Simulation summary

Task: estimate the r²SCAN result for hafnium germanate (space group Cmmm).
Answer: transverse sound velocity v<sub>t</sub> of the polycrystalline aggregate 3.964 km/s and θ<sub>D</sub> from the mean sound velocity 593.0 K

Q: What does rev-vdW-DF2 give for PtK<sub>2</sub>SeS (space group C2/c)?
A: The transverse sound velocity v<sub>t</sub> of the polycrystalline aggregate is 1.909 km/s and the θ<sub>D</sub> from the mean sound velocity is 214.7 K.

Q: What does PET-MAD-S 1.6 (machine-learned potential) give for Cd<sub>2</sub>Ge<sub>2</sub>AsP<sub>3</sub> (space group C2)?
A: The transverse sound velocity v<sub>t</sub> of the polycrystalline aggregate is 2.623 km/s and the θ<sub>D</sub> from the mean sound velocity is 305.8 K.

Q: What does PBEsol give for PdCs<sub>2</sub>H<sub>3</sub>Cl (space group Amm2)?
A: The transverse sound velocity v<sub>t</sub> of the polycrystalline aggregate is 1.325 km/s and the θ<sub>D</sub> from the mean sound velocity is 150.6 K.

Task: estimate the r²SCAN result for Ra4Sr2Se3S3 (space group C2).
Answer: transverse sound velocity v<sub>t</sub> of the polycrystalline aggregate 2.068 km/s and θ<sub>D</sub> from the mean sound velocity 208.6 K

Q: What does PBEsol give for K<sub>2</sub>HSeI (space group P2<sub>1</sub>/m)?
A: The transverse sound velocity v<sub>t</sub> of the polycrystalline aggregate is 1.377 km/s and the θ<sub>D</sub> from the mean sound velocity is 144.3 K.

Q: What does r²SCAN give for KHTe (space group P2<sub>1</sub>/m)?
A: The transverse sound velocity v<sub>t</sub> of the polycrystalline aggregate is 1.304 km/s and the θ<sub>D</sub> from the mean sound velocity is 138.8 K.

Task: estimate the PBEsol result for ferric arsenate (space group I4<sub>1</sub>md).
Answer: transverse sound velocity v<sub>t</sub> of the polycrystalline aggregate 4.653 km/s and θ<sub>D</sub> from the mean sound velocity 740.4 K

Task: estimate the Stillinger-Weber (force field) result for Zn<sub>2</sub>HgCdTe<sub>2</sub>Se<sub>2</sub> (space group Cm).
Answer: transverse sound velocity v<sub>t</sub> of the polycrystalline aggregate 1.912 km/s and θ<sub>D</sub> from the mean sound velocity 209.4 K

Q: What does PBEsol give for Mn<sub>2</sub>PbO<sub>6</sub> (space group P-31m) (remark: not the ground state)?
A: The transverse sound velocity v<sub>t</sub> of the polycrystalline aggregate is 3.176 km/s and the θ<sub>D</sub> from the mean sound velocity is 473.8 K.

Task: estimate the PBEsol result for Be<sub>4</sub>SO<sub>3</sub> (space group P-43m).
Answer: transverse sound velocity v<sub>t</sub> of the polycrystalline aggregate 6.354 km/s and θ<sub>D</sub> from the mean sound velocity 1024 K

Q: What does PBEsol give for Cs3Rb3H3Br2Cl (space group Cm)?
A: The transverse sound velocity v<sub>t</sub> of the polycrystalline aggregate is 1.372 km/s and the θ<sub>D</sub> from the mean sound velocity is 138.8 K.